We ran PBEsol on Li2CdSiSe4 (space group I-4) (under biaxial strain of +2.4% in the (001) plane) and found that its lattice parameter a is 6.053 Å, its c-axis lattice parameter is 10.61 Å, its mass per unit volume is 4.016 g/cc, its average nearest-neighbor distance ⟨d_NN⟩ is 2.407 Å, its shortest Se–neighbor distance in the first coordination shell is 2.289 Å and its distance from selenium to the furthest atom in its first coordination sphere is 2.664 Å.

We ran r2SCAN on bismite (bismuth(III) oxide) and found that its shortest O–neighbor distance in the first coordination shell is 2.134 Å and its distance from oxygen to the furthest atom in its first coordination sphere is 2.611 Å.

We ran PET-MAD-S 1.6 (machine-learned potential) on Cd6S3SeTe2 (space group P3m1) ((0001) biaxial strain, ε_∥ = +4.5%, ε_⊥ = 0) and found that its strain energy E_s is 35.52 meV per atom and its half-trace of the in-plane stress tensor (compression negative) is 3.921 GPa.

When chromium trioxide (space group Ama2) (+1% uniaxial deformation along [100]) is calculated with PBE+D3(BJ), the computed direct gap E_g,dir is 2.015 eV. Experimentally, unstrained CrO3 (Ama2) has an optical gap of 2.0 eV.

When ZrTa2Ge3 (space group P-3m1) is calculated with PBEsol, the cell volume per atom is 18.3 Å³/atom.

We ran PBEsol on PdSiC (space group F-43m) (cell parameters taken from NiSiC) and found that its electronic density of states near the Fermi level (within about 0.2 eV) is 0.327 states/eV per atom and its average electron speed at the Fermi level is 5.311 10⁵ m/s.

When the Ti-Ni-Cu-Al compound Ti2Ni2Cu2Al9 (space group P3m1) is calculated with PBEsol, the cell volume per atom is 15.3 Å³/atom.

We ran PBEsol on vacancy-ordered double perovskite Cs2TeCl6 (space group Fm-3m) (at 3 GPa) and found that its lowest optical phonon frequency at Γ (imaginary shown as negative) is 58.57 cm-1 and its average electronic part of the relative permittivity is 4.032.

When the copper indium aluminum oxide Cu4In3AlO8 (space group P2/m) is calculated with r2SCAN, the shortest Cu–neighbor distance in the first coordination shell is 1.838 Å and the distance from copper to the furthest atom in its first coordination sphere is 1.848 Å.

We ran vdW-DF-C09 on triclinic nickel metavanadate and found that its net magnetization is 0.22 μB per atom.

We ran HSE06 on Cu2BiSbTe4 (space group P21/m) and found that its computed band gap is 0.51 eV.

We ran PBEsol on Ti3Ta3Al2C4 (space group P3m1) (+1% biaxial strain in the (10-10) plane) and found that its cell volume per atom is 12.9 Å³/atom.

We ran r2SCAN on rock-salt indium phosphide and found that its electronic density of states near the Fermi level (within about 0.2 eV) is 0.510 states/eV per atom, its average electron speed at the Fermi level is 6.904 10⁵ m/s, its polycrystalline shear modulus in the Voigt-Reuss-Hill approximation is 41.12 GPa, its polycrystalline Young's modulus (Hill) is 106.2 GPa, its elastic constant C11 is 158.2 GPa and its elastic constant C12 is 47.89 GPa. In the lab, InP (F-43m) shows a shear modulus of 34 GPa and a Young's modulus of 89 GPa.

We ran PBEsol on In2GaAlO6 (space group P-6m2) (-1.5% biaxial strain in the (0001) plane) and found that its lattice parameter a is 3.240 Å, its c-axis lattice parameter is 12.12 Å, its mass per unit volume is 6.364 g/cc, its average nearest-neighbor distance ⟨d_NN⟩ is 1.957 Å, its shortest Al–neighbor distance in the first coordination shell is 1.871 Å and its distance from aluminum to the furthest atom in its first coordination sphere is 1.888 Å.

We ran LDA on In3Ga2PAs4 (space group Imm2) and found that its cell volume per atom is 25.1 Å³/atom.

When cesium hexaiodostannate (space group Fm-3m) is calculated with PBEsol, the polycrystalline longitudinal elastic wave velocity v_l is 1.938 km s⁻¹, the v_t (polycrystal) is 1.043 km s⁻¹ and the elastic-constant Debye temperature T_D is 99.05 K.

We ran PBE on the Mo-Ga compound Mo2Ga (space group P63/mmc) and found that its bulk modulus B_0 is 208 GPa.

We ran rSCAN on fcc nickel (spin-restricted) (remark: doubtful: it includes the strain energy of another functional's geometry) and found that its energy with respect to the ferromagnetically initialized state is 120.6 meV per Ni atom.

We ran PET-MAD-S 1.6 (machine-learned potential) on the tungsten molybdenum nitride WMo2N3 (space group P-3m1) and found that its polycrystalline shear modulus in the Voigt-Reuss-Hill approximation is 176.5 GPa, its polycrystalline Young's modulus (Hill) is 444.7 GPa, its elastic constant C11 is 475.0 GPa, its elastic constant C12 is 205.7 GPa, its elastic constant C13 is 211.0 GPa and its elastic constant C33 is 580.4 GPa.

We ran PBEsol on InGaPSb (space group R3m) and found that its cell volume per atom is 26.9 Å³/atom.

We ran PBEsol on Na3SbS4 (space group I-43m) and found that its hole effective mass (harmonic mean over directions) is 0.933 m_0.

When W4MoN5 (space group P-6m2) is calculated with r2SCAN, the cell volume per atom is 10.2 Å³/atom.

When the magnesium cadmium tungsten oxide MgCdW2O8 (space group P2) is calculated with r2SCAN, the computed direct gap E_g,dir is 3.577 eV.

We ran WC on the sodium lithium sulfide Na5LiS6 (space group Amm2) (under biaxial strain of +0.8% in the (010) plane) and found that its computed direct gap E_g,dir is 1.475 eV.